crystal & system & method & remark & result \\
\hline
Br-doped wurtzite CdS (P6₃mc) with 6.25% of the S sites replaced by Br (1.2×10²¹ cm⁻³) & periodic supercell, dopant charge state q = 0, undoped r2SCAN+rVV10 cell parameters, site point group 3m & r2SCAN & not checked against measurements & ⟨d$_{NN}$⟩ around Br 2.804 angstrom; shortest nearest-neighbour bond length at the bromine atom 2.790 angstrom; max. Br NN distance 2.846 angstrom; displacement of the Br atom from its ideal lattice site 0.06 angstrom; mean undoped-host bond length at the substitution site 2.534 angstrom \\
cubic ZnS (F-43m) with Br on 3.12% of the S sites (8.0×10²⁰ cm⁻³) & periodic array of neutral dopants, at the undoped r2SCAN lattice, site symmetry -43m & r2SCAN & not checked against measurements & ⟨d$_{NN}$⟩ around Br 2.622 angstrom; displacement of the Br atom from its ideal lattice site 0.00 angstrom; mean undoped-host bond length at the substitution site 2.334 angstrom \\